| Formula | Symmetry | Functional | Remark | Result |
|---|---|---|---|---|
| tetragonal HfPd₂Si₄V | #123 | PBEsol | - | DOS within ~0.2 eV of E_F 0.539 states/eV per atom |
| tetragonal CdScY | #107 | PBEsol | - | E_form -0.19 eV/atom |
| triclinic Br₂ClTl | #1 | HSE06+D3(BJ) | doubtful | harmonic mean of the directional hole effective masses 1.301 m_0 |
| rhombohedral AsGa₅N₄ | #160 | HSE06 | - | E_form -0.28 eV/atom |